[PW91] α-Si₃N₄, Si-site Al (Al_Si) (site 1 of 2), substituted fraction x = 1/12 (remark: doubtful): total magnetic moment per cell = 0.450 μ_B, largest local spin magnetic moment μ_spin = 0.090 μ_B
[DFT (r2SCAN)] face-centered cubic Al, (001) surface plane, 12.1 Å slab: DOS near E_F (about ±0.2 eV) = 0.364 states/eV per atom